Computed values

At the r2SCAN+rVV10 level, hexagonal Cu3K2Se3 [P6_3/mcm] shows a theoretical density of 4.00 g/cm^3, an energy relative to the most stable decomposition products of 95 meV per atom, a cohesion energy of 3.42 eV atom⁻¹ and a N(EF) of 0.22 per eV per atom.

According to r²SCAN, ThRhSb [F-43m] has a theoretical density of 10.07 g/cm^3, an energy relative to the most stable decomposition products of -118 meV per atom and a cohesion energy of 5.82 eV atom⁻¹.

At the AMSET without the carriers' screening of phonons (r2SCAN's bands fitted to HSE06's, with spin-orbit coupling) level, monoclinic AgCuAsP3 [P2_1/c] (temperature: 600, bands: hse06, carriers: holes, doping: 19) shows a thermoelectric power from AMSET for 10¹⁹ holes/cm³ at 600 K of 371 μV K⁻¹, a p-type PF_max (AMSET, best axis, 600 K) of 90.4 μW/(cm K²) and a p-type power factor anisotropy at 600 K (AMSET, best-axis peak over worst-axis value at the same doping) of 3.1.

According to PBEsol, BaZnP2Se6 [P21] has an average volume per atom of 27.8 Å3/atom.

At the r2SCAN+U level, orthorhombic Cu2La2O5 [Pbam] shows a magnetic moment of 0.00 Bohr magnetons per atom.

At the r2SCAN+U level, VB2O5 [Amm2] shows a theoretical density of 3.06 g/cm^3 and an energy relative to the most stable decomposition products of 86 meV per atom.

At the phonons alone in PBEsol, with the spins held in order, at 300 K level, tetragonal Ni5CoFe2 [I4/mmm] shows a phonon-limited electrical resistivity at room temperature of 2.05 micro-ohm cm and an electron mean free path due to electron-phonon scattering at room temperature of 68.0 nm.

According to r²SCAN, tetragonal AlCo3O6 [I4_1/amd] has a bulk modulus B of 204 GPa.

According to r²SCAN, orthorhombic TiMn5O12 [Cmmm] (gap: HSE06, wavelength: 193, thickness: 500) has a computed Kane energy at the minimum direct band gap of 0.00 eV.

At the r2SCAN+rVV10 level, orthorhombic InBa11Sb2As7 [Iba2] shows a formation energy per atom of -1.32 eV atom⁻¹.

According to r²SCAN, Mg2AsP [P212121] has an average volume per atom of 21.3 Å3/atom.

According to HSE06, cubic Rb2WO6Te [P2_13] (temperature: 300) has a highest principal lattice thermal conductivity at room temperature from the Peierls–Boltzmann equation with the HSE06 hybrid functional of 0.67 W m-1 K-1, an isotropic average of κl at room temperature in the absence of isotopic disorder (HSE06 Boltzmann transport calculation) of 0.67 W m-1 K-1, a four-phonon scattering fraction for heat-carrying phonons at room temperature (BTE, HSE06) of 27.4 %, a cutoff MFP giving half of the total lattice thermal conductivity at room temperature by the BTE with the HSE06 hybrid functional of 5.0 nm, a lattice thermal conductivity κa at room temperature (Boltzmann transport, HSE06 hybrid functional) of 0.67 W m-1 K-1 and a κ_lat along the b axis at room temperature from the phonon Boltzmann equation in HSE06 of 0.67 W m-1 K-1.

At the HSE06 level, Cs2WO3(TeO3) [P213] shows an average volume per atom of 19.0 Å3/atom.

At the r²SCAN level, tetragonal Al3Fe4 [I4/mmm] shows a shear elastic modulus of 75 GPa and a modulus of elasticity in tension of 192 GPa.

According to r²SCAN, rhombohedral NaIO3 (sodium iodate) [R3c] (remark: without LO-TO splitting) has a highest-frequency Γ mode without LO–TO splitting of 791 cm-1.

At the a learned potential, on a structure that the potential relaxed and DFT didn't level, rhombohedral Si6BAs [R3m] shows a V_MLIP (MLIP-relaxed geometry, not DFT-relaxed) of 18.10 Å3/atom, a formation energy from a machine-learning potential on its own relaxed structure without DFT relaxation of 0.023 eV atom⁻¹ and a MLIP energy above competing phases (MLIP-relaxed structure, no DFT relaxation) of 74 meV per atom.

According to r2SCAN+rVV10, trigonal Al3Y3La3LiTe2Se12 [P3] has a shear elastic modulus of 26 GPa and a modulus of elasticity in tension of 67 GPa.

At the DD-RSH-CAM with spin-orbit coupling level, cubic TaK2AsO6 [Fm-3m] shows a computed band gap of 4.98 eV.

In the lab, RhAsSe (pyrite-type derivative) shows a density of 8.16 g/cm³ (298 K, X-ray density). According to r2SCAN+rVV10, orthorhombic RhAsSe [Pca2_1] has a theoretical density of 8.10 g/cm^3, an energy relative to the most stable decomposition products of -139 meV per atom and a cohesion energy of 4.55 eV atom⁻¹.

According to r²SCAN, Ti7Si4N13 [R-3m] has a minimum ħω_p over polarizations of 0.01 eV, a planar-surface αs of 49 %, a visible light transmittance of a film 200 nm thick of 3 %, a R(555 nm) of 19 % and a polarization contrast in reflectance at 555 nm of 7 points.

At the Boltzmann equation in r2SCAN level, tetragonal Be2SiS4 [I-4] (temperature: 300) shows a mean phonon thermal conductivity at room temperature calculated with the r2SCAN functional of 34.6 W m-1 K-1, a lattice contribution to the thermal conductivity along the least conducting axis at room temperature, calculated by solving the BTE with the r²SCAN functional of 31.40 W m-1 K-1, a ratio of maximum to minimum directional lattice thermal conductivity at room temperature from the Boltzmann transport equation with the r2SCAN functional of 1.15, a mean relative phonon linewidth at room temperature (BTE, r2SCAN) of 0.45 % and an off-diagonal fraction κOD/κL at room temperature (BTE, r2SCAN) of 0.25 %.

According to r²SCAN, cubic MnTi [Pm-3m] (remark: the magnetic order is undecided) has a max. atomic moment of 2.53 Bohr magnetons, a saturation magnetic polarisation Js of 0.40 T, an absolute DOS spin polarization at EF of 76 % and an energy advantage of parallel spin alignment over the best alternative arrangement of 1 meV per magnetic atom.

According to Boltzmann equation in r2SCAN, CdO [F-43m] (temperature: 300) (remark: without scattering by electrons) has a mean phonon thermal conductivity at room temperature calculated with the r2SCAN functional of 15.7 W m-1 K-1, a lattice contribution to the thermal conductivity along the least conducting axis at room temperature, calculated by solving the BTE with the r²SCAN functional of 15.72 W m-1 K-1 and a ratio of maximum to minimum directional lattice thermal conductivity at room temperature from the Boltzmann transport equation with the r2SCAN functional of 1.00.

According to r2SCAN+rVV10, orthorhombic BiCu [Pmma] has a transport spin polarization (negative if minority spins dominate) of 0.00 %, a r.m.s. velocity on the Fermi surface of 8.41 10⁵ m/s, a smallest principal plasma frequency of 2.10 eV, a ρ × λ of 19.1 10⁻¹⁶ Ω m², a ρ × λ (best axis) of 12.5 10⁻¹⁶ Ω m² and a resistivity × electron MFP, worst axis of 74.2 10⁻¹⁶ Ω m².

At the r²SCAN level, tetragonal Zr4O5N2 [I4cm] shows a magnetic moment of 0.00 Bohr magnetons per atom.

At the r2SCAN+rVV10 level, Cs2Nb(O2)F5 [Fmm2] shows a magnetic moment of 0.00 Bohr magnetons per atom.

According to r2SCAN+rVV10, rhombohedral TaAgI6 [R-3] has a formation energy per atom of -0.44 eV atom⁻¹.

At the HSE06 level, orthorhombic AlLaBaO4 [P2_12_12_1] (temperature: 600) shows a highest principal lattice thermal conductivity at 600 K from the Peierls–Boltzmann equation with the HSE06 hybrid functional of 1.32 W m-1 K-1, an isotropic average of κl at 600 K in the absence of isotopic disorder (HSE06 Boltzmann transport calculation) of 1.30 W m-1 K-1, a four-phonon scattering fraction for heat-carrying phonons at 600 K (BTE, HSE06) of 13.1 %, a cutoff MFP giving half of the total lattice thermal conductivity at 600 K by the BTE with the HSE06 hybrid functional of 8.8 nm, a lattice thermal conductivity κa at 600 K (Boltzmann transport, HSE06 hybrid functional) of 1.26 W m-1 K-1 and a κ_lat along the b axis at 600 K from the phonon Boltzmann equation in HSE06 of 1.31 W m-1 K-1.

At the full matrix elements in PBEsol, on HSE06's bands level, monoclinic BiMg2BaSb [P2/m] shows a full-matrix-element electron mobility of 110 cm2/V·s.

According to a learned potential, on a structure that the potential relaxed and DFT didn't, trigonal Bi2Pb [P-3m1] has a V_MLIP (MLIP-relaxed geometry, not DFT-relaxed) of 33.24 Å3/atom, a formation energy from a machine-learning potential on its own relaxed structure without DFT relaxation of 0.076 eV atom⁻¹ and a MLIP energy above competing phases (MLIP-relaxed structure, no DFT relaxation) of 76 meV per atom.

According to r²SCAN, tetragonal Nb5Ba2O9 [P4/mmm] has a transport spin polarization (negative if minority spins dominate) of 0.00 %, a smallest principal plasma frequency of 1.18 eV, a largest principal plasma frequency of 3.65 eV, a ρ × λ of 30.5 10⁻¹⁶ Ω m², a ρ × λ (best axis) of 21.6 10⁻¹⁶ Ω m² and a resistivity × electron MFP, worst axis of 178.5 10⁻¹⁶ Ω m².

According to r²SCAN, the (001) orthorhombic WYC2 surface [Pnma] has a work function φ of 4.40 eV.